First-principles data

Q: What does hybrid DFT (HSE06) give for a sheet of SnGeS2Se2 (space group P21/m) (1 layer)?
A: The theoretical energy gap is 1.2 eV.